DFT results

According to DD-RSH-CAM, an interstitial palladium atom in Al3GaP4 (space group P-43m) (alloy with ordered site occupancies) has a nearest-neighbour Pd–Al distance, charge state +1 of 2.51 Å and a nearest-neighbour Pd–P distance, charge state 0 of 2.47 Å.

According to transition-state theory on RPBE//r²SCAN+rVV10, the etch step (*O)2SiF2 + Cl(g) → (*O)SiClF2 + *O• (Cl• breaking the Si-O back bond, from the Si side; once the site has reacted with 1 HF) on crystalline SiO2 in the α-cristobalite form, (101) face, with 4.9 F atoms/nm² (periodic surface cell, 1.63 nm² in area) (remark: r2SCAN+rVV10 missed its lab check on barriers; semilocal DFT tends to lower or remove radicals' barriers; without the halogen atom's spin-orbit coupling) has a log10 of the rate of passing over the activation barrier in s⁻¹ per available site, gas reactant at 1 Torr, 25 °C of -16.1, a log10 of the rate of passing over the activation barrier in s⁻¹ per available site, gas reactant at 1 Torr, 250 °C of -7.3 and a log10 of the rate of passing over the activation barrier in s⁻¹ per available site, gas reactant at 1 Torr, 600 °C of -2.5.

According to r²SCAN on r²SCAN+rVV10 geometries, 2H-MoTe2 (P63/mmc) with 6.25% of the Te atoms replaced by N (1.6×10²¹ cm⁻³) (layered bulk, periodic dopants (q = 0), undoped r2SCAN+rVV10 cell, w/o SOC) (remark: not checked against measurements) has a theoretical shift in bandgap energy from the undoped to the doped crystal (host-like band edges) of 0.485 eV.

At the LAK on r²SCAN geometries level, an O atom (bonded to 4 In; 3.34 Å from the defect) at an O vacancy holding one H (charge -1; as H on metal; the missing O was bonded to 3 In and 1 Zn; nearest metals In at 2.1 Å, In at 2.1 Å, Zn at 2.2 Å, In at 2.6 Å and Zn at 3.7 Å) in amorphous In-Ga-Zn oxide (In:Ga:Zn = 10:1:1) (remark: such values missed their lab check; a learned potential made the glass; it may ionize in a larger cell; metals trap two of the electrons, and in HSE06 such forms are almost never as stable as charge +1; the sign means little, as η is near 1) shows a ¹⁷O C_Q of 2.40 MHz.

At the ωB97M-V//r²SCAN+rVV10 level, the reaction Hf* + 4 F* + 3 C2H6(g) → Hf vacancy + HfF(C2H5)3(g) + 3 HF(g) at a top Hf atom (originally bonded to 6 F; already out on the surface, 6.3 Å from its lattice site) on HfO2(-111) (monoclinic, fluorinated surface, 18.3 F/nm²) (1.31 nm² cell of a rebuilt version of the surface) (remark: r2SCAN+rVV10 missed its lab check on which materials etch; the surface has many rebuilt forms, and lower ones may exist; the surface is metastable, as it has a lower form) shows an overall reaction energy per atom removed of 9.91 eV.

At the HSE06 on r²SCAN geometries level, an O atom (bonded to 3 Ga; 1.62 Å from the defect) at interstitial H (charge -1; as a hydroxyl; nearest metals Zn at 2.4 Å, Ga at 2.4 Å, Ga at 2.4 Å, Ga at 2.5 Å and Ga at 2.7 Å) in In-Ga-Zn oxide (amorphous, 1:4:1 metal atomic ratio) (remark: such values missed their lab check; a learned potential made the glass; metals trap two of the electrons, and in HSE06 such forms are almost never as stable as charge +1; includes a lasting rearrangement of the glass) shows a ¹⁷O C_Q of 5.34 MHz.

At the rev-vdW-DF2 level, the step in which adsorbed PtF6 and adsorbed Si react to give adsorbed PtF5 and adsorbed SiF on Pt(111) (remark: this method puts whole depositions too far uphill) shows a reaction energy with each species adsorbed separately of -2.73 eV.

At the r²SCAN with a full core hole level, an O atom (neighbours Ga at 1.88 Å (which has 4 O), In at 2.09 Å (5 O), In at 2.13 Å (5 O); 2.59 Å from the defect) at an O vacancy (charge +2; the missing O was bonded to 4 In; nearest metals In at 2.1 Å, In at 2.2 Å, In at 2.4 Å, In at 2.7 Å and In at 3.2 Å) in a-InGaO (In:Ga = 2:1) (1 eV broadening applied, energy calibrant: measured ZnO peak) (remark: such values missed their lab check; a learned potential made the glass) shows an O K-edge onset energy (σ = 0.25 Mb) of 531.25 eV, a center of mass of the O K-edge XAS spectrum between 528 and 548 eV of 538.41 eV, an energy position of peak 1 of 5 in the O K-edge X-ray absorption near-edge structure of 533.7 eV, a photon energy of O K-edge absorption peak 2 of 5 of 535.7 eV, an energy of the 3rd of 5 absorption maxima at the oxygen K edge of 537.3 eV and an energy of the 4th of 5 peaks in the oxygen K-edge X-ray absorption spectrum of 539.9 eV.

According to DFT-r2SCAN, P substituting for Ru at the Σ7 (321)[-111] symmetric tilt grain boundary in CsCl-type RuAl (substituting for Ru 1.2 Å from the boundary plane, one solute atom per 1.00 nm²) (remark: not checked against measurements) has a bulk-to-segregation-site energy difference for the solute, substitutional in bulk RuAl as reference (negative = exothermic segregation) of -1.10 eV.

According to DFT-HSE06, Ge on Al's site next to Hf on Al's site in wurtzite AlN (space group P63mc) (charge -1, spin 1/2, about Cs symmetry, nucleus: N with 4 Al at 1.89 to 1.91 Å, 3.5 Å from the atom with the most spin, mean of 2 alike) has an isotropic ¹⁴N hfcc of 6.31 MHz, a ¹⁴N anisotropic hyperfine constant b (A∥ = a + 2b) of 0.54 MHz, a ¹⁴N nuclear quadrupole coupling constant of 0.17 MHz, a nuclear quadrupole coupling asymmetry η of 0.58, a site spin magnetisation (Voronoi-cell integration) of 0.022 electrons and a Ns↑ − Ns↓ in the atom's PAW sphere of 0.002 electrons.

At the HSE06 ΔSCF on r²SCAN geometries level, C on O's site next to W on Hf's site in monoclinic HfO2 (space group P21/c) (charge +2, on the O site with 3 Hf at 2.04 to 2.14 Å, atom: W with 1 C at 1.88 Å and 6 O at 1.99 to 2.14 Å, part of the defect) (remark: such values missed their lab check, which had only other elements) shows a W 4f core-level shift with respect to W_Hf in the +2 charge state of -2.39 eV.

According to DD-RSH-CAM, a boron-on-selenium substitution in rhombohedral bismuth selenide (substitutional site 3a, coordination number 6 with Bi ligands, mean bond length at the site 3.07 Å) (remark: a further charge may be stable; this method missed its lab check) has a most positive stable charge state of 5 e.

At the HSE06 (partly with r²SCAN force constants) + T-matrix and Boltzmann transport level, a rhodium-on-zinc substitution in wurtzite zinc oxide (charge q = 0, 2S = 3, n_def = 1×10²⁰ cm⁻³) (remark: the same calculation in r2SCAN missed its lab check; leaves out scattering by the defect's spin or reorientation) shows a κL (⊥ c, 300 K) of 36.2 W m-1 K-1 and a phonon thermal conductivity parallel to the c-axis at T = 300 K of 37.7 W m-1 K-1.

At the r²SCAN on r²SCAN+rVV10 geometries level, a Mo atom (in Cl4Mo; bonded to 4 Cl, and to 4 Nb of the surface) of the adsorbed product of the step MoCl5 → MoCl4* + Cl* on bare Nb(110) (coverage 0.81 per nm²) (remark: the product may have lower forms) shows an initial-state Bader charge of Mo (no core hole) of 0.44 e, a QTAIM charge of Mo in the presence of the core hole, including the hole's charge of 0.18 e and a Bader electrons gained by the adsorbate upon core-hole creation (overestimates the charge transfer) of 1.15.

At the DFT-r2SCAN level, an O atom (bonded to 4 In; 3.67 Å from the defect) at interstitial H (charge -1; as a hydroxyl; nearest metals In at 2.4 Å, In at 2.7 Å, In at 2.7 Å, In at 3.3 Å and In at 3.4 Å) in a-InZnO (In:Zn = 2:1) (remark: not checked against measurements; a learned potential made the glass; it may ionize in a larger cell; metals trap two of the electrons, and in HSE06 such forms are almost never as stable as charge +1; without the cell's charged background, about 0.2 eV higher per unit of positive charge; with the core hole its sign may differ) shows an initial-state O 1s core-level binding energy shift relative to the O average in the defect-free film of -0.13 eV and a change in the atom's initial-state O 1s binding energy on introducing the defect of 0.07 eV.

At the RPBE at r²SCAN's lattice level, an aluminum-on-silicon substitution neighboring a carbon monovacancy in 4H-silicon carbide (4H polytype, charge -2, Cs symmetry, local vibrational mode: the 2nd highest of 3, mostly of atoms other than the defect's Al, in a phonon gap) (remark: its lab check passed, but had no case like this) shows a vibrational frequency in the harmonic approximation of 669 cm^-1.

At the r²SCAN+rVV10 level, a C atom (bonded to O and 2 C, and to Ru of the surface; C-O 1.30 Å, C-C 1.46 to 1.49 Å, C-surface Ru 2.48 Å) of intact adsorbed Ru(acac)3 on bare Ru(0001) (coverage 0.63 per nm²) (remark: partly dissociated, with a bond stretched by over 18%) shows a vertical offset Δz from the highest non-H atom of the pre-adsorption surface of 2.1 Å.

According to LAK on r²SCAN geometries, a Ga atom (bonded to 4 O; 2.81 Å from the defect) at an O vacancy with one H 2.5 Å away (charge -1; as H on metal; the missing O was bonded to 1 Ga and 2 Zn; the metals nearest to the vacant site are Zn at 1.3 Å, Ga at 1.7 Å, Ga at 2.8 Å, Zn at 2.9 Å and Zn at 3.4 Å) in In-Ga-Zn oxide (amorphous, 1:3:6 metal atomic ratio) (remark: such values missed their lab check; a learned potential made the glass; metals trap two of the electrons, and in HSE06 such forms are almost never as stable as charge +1) has a ⁷¹Ga quadrupole coupling C_Q (eQV_zz/h) of 11.1 MHz.

According to LAK on r²SCAN geometries, an O atom (bonded to 2 In, 1 Ga and 1 Zn; 3.89 Å from the defect) at interstitial H (charge -1; as H on metal; nearest metals In at 1.9 Å, In at 2.0 Å, Ga at 3.0 Å, Ga at 3.2 Å and In at 3.4 Å) in In-Ga-Zn oxide (amorphous, 2:3:1 metal atomic ratio) (remark: such values missed their lab check; a learned potential made the glass; the structure isn't a minimum in HSE06; usually not the lowest form at this charge; the sign means little, as η is near 1) has a ¹⁷O C_Q of -1.42 MHz.

According to DFT-r2SCAN, a silicon monovacancy in zircon (ZrSiO4) (net magnetization 2 μB (q = 0), 1 μB (q = -1)) (remark: the same atoms are lower as another defect) has a ΔQ in the one-dimensional configuration coordinate diagram (0/-1) of 2.67 amu^½ Å and a maximum displacement of any atom between the q = 0 and q = -1 geometries of 0.45 Å.

At the DFT-HSE06 level, Sn on Sb's site in orthorhombic Sb2Se3 (space group Pnma) (on the 4c site with 5 Se neighbours at a mean 2.84 Å, with the pure elements as reservoirs) (remark: not checked against measurements) shows a defect formation enthalpy with the Fermi energy at midgap of -0.11 eV, an equilibrium charge state for a mid-gap Fermi level of -1 e, a formation energy at the VBM for charge state +1 of -0.38 eV and a formation energy at the VBM for charge state -1 of 0.61 eV.

According to DFT-PBEsol, a hydrogen adatom on zirconium (0001) (remark: the same calculation in r2SCAN+rVV10 missed its lab check on barriers) has a lowest hopping diffusion barrier of 0.309 eV.

At the r²SCAN on r²SCAN+rVV10 geometries level, a surface Rh atom (bonded to 9 Rh, and to Cl and W of the adsorbate; 0.1 Å above the adsorbate-free surface's top heavy atom) beside reacted WOCl4 (split into Cl2OW (on Rh) and 2 × Cl (on Rh)) on clean (111) surface of rhodium (adsorbed at a surface density of 1.01 × 10¹⁴ per cm²) (remark: other products may be lower) shows an initial-state Bader charge of Rh (no core hole) of -0.06 e and a QTAIM charge of Rh in the presence of the core hole, including the hole's charge of -0.16 e.

According to r²SCAN ΔSCF on r²SCAN+rVV10 geometries, a surface Ta atom (bonded to 3 N, and to O of the adsorbate; 0.1 Å above the adsorbate-free surface's top heavy atom) beside adsorbed atomic O on distorted cubic TaN(100) without adsorbates (adsorbed at a surface density of 0.65 × 10¹⁴ per cm²) (remark: its lab check passed, but had no case like this; the thin slab distorts; the surface is metastable, as it has a lower form; a lower magnetic state wasn't used; the slab is probably too thin, so it may be 0.4 eV off; a bond of the surface opens) has a Ta 4f7/2 core-level shift with respect to the substrate line of 0.24 eV, an initial-state contribution to the Ta 4f7/2 core-level shift relative to the substrate peak of -0.14 eV and a core-hole screening contribution to the Ta 4f7/2 BE shift relative to the substrate signal of 0.38 eV.

According to r²SCAN+rVV10, an O atom (in AlClHO; bonded to H and Al; accepting an H bond from O) of the adsorbed product of the step O-AlCl2* + H2O → O-AlCl(OH)* + HCl (earlier: AlCl3 monomer binds at O-H and loses Cl as HCl) on hydroxylated (0001) slab of hexagonal La2O3 (OH coverage: 10.0 nm⁻²) (adsorbed at a surface density of 0.83 × 10¹⁴ per cm²) (remark: one of several forms of this termination; the surface is metastable, as it has a lower form; the product may have lower forms) has an oxygen–hydrogen bond length of 0.96 Å, an oxygen–aluminum bond length of 1.73 Å, a H-bond distance as acceptor, measured to the H on the donor O of 2.05 Å and a vertical offset Δz from the highest non-H atom of the pre-adsorption surface of 2.1 Å.

According to rev-vdW-DF2, Ir(100) with adsorbed IrO has a total net Bader charge summed over the adsorbate atoms of -0.07 e, a change in work function due to adsorption of one adsorbate per 1.19 nm² of 0.33 eV and a highest harmonic vibrational frequency of the adsorbate of 937 cm^-1.

According to optB88-vdW on rev-vdW-DF2 geometries, an ordered monolayer of the phosphonic acid C7H9O3P (R-PO(OH)2 → RPO3H* + ½ H2, R = benzyl) on (111) face of bare nickel (grafting density 3.21 molecules/nm², 1 per simulation cell) (remark: not checked against measurements) has a reaction energy per molecule relative to the uncoated surface and gas-phase molecules (negative = favorable) of -2.16 eV.

According to ωB97X-D3(BJ), the transition state of the gas-phase reaction Ru(cyclo[CHCHCHCHN])(EtCp) + SiF(OSiH3)3 → Ru(cyclo[CHCHCHCHN])F + Si(OSiH3)3(cyclo[C(CH2CH3)CHCHCHCH]) (singlet path; second reactant: a molecular model of a fluoride; surface modeled: silica) has a Si···C separation in the nascent bond of 2.01 Å and a Mayer bond order of the incipient Si···C bond of 0.75.

At the ωB97M-V/C-PCM//B3LYP-D4 level, the aqueous cleavage of the Si-Ge bond of SiH(GeH3)2-GeH3 (a cluster model of SiGe) by water (helped by NH3) (3 further explicit waters, etchant at 1 mol/L, direct path with no adduct) (remark: this method missed its lab check; ωB97M-V's barriers for Ge and SiGe are far above those from measured etch rates) shows an effective activation Gibbs energy at 25 °C (maximum rise above the lowest preceding minimum, reactants included) of 86.1 kJ mol⁻¹ and a common logarithm of the transition-state theory (TST) rate per bond per second in 1 molar etchant at 25 °C of -2.3.

According to RPBE on r²SCAN geometries, the recoil ejection of Cl from the surface of rearranged form of bare β-Ga2O3(010), then modified (O replaced by 2 Cl: 2.9 per nm²) (momentum imparted along the outward normal to the topmost atom, Cl, held to the surface by 1 Cl-Ga bond, 1.37 nm² surface cell at 0 K) (remark: not checked against measurements) has a ΔE for removal of neutral Cl to infinity (all atoms frozen) of 3.72 eV.

At the r²SCAN with half a core hole level, an O atom (neighbours In at 2.07 Å (which has 5 O), In at 2.15 Å (5 O), In at 2.21 Å (6 O), In at 2.30 Å (6 O)) in In2O3 (amorphous) (no defects, quench #5, broadening = 1 eV, energy calibrated to expt. ZnO peak) (remark: such values missed their lab check; a learned potential made the glass) shows an O K-edge onset energy (σ = 0.25 Mb) of 531.13 eV, a center of mass of the O K-edge XAS spectrum between 528 and 548 eV of 538.57 eV, an energy position of peak 1 of 2 in the O K-edge X-ray absorption near-edge structure of 533.2 eV and a photon energy of O K-edge absorption peak 2 of 2 of 540.5 eV.

According to r²SCAN+rVV10, the band of the bend of CH bonded to two C and Ta (the lower in wavenumber of 2 such; one mode per cell) at the reacting site after the step RuCp2 → Ru(C5H5)* + C5H5* on clean (110) surface of tantalum (computational cell 1.2 nm² in area) (remark: not checked against measurements; the product may have lower forms) has a per-cell infrared absorption intensity for light polarized normal to the surface of 1.0 km/mol.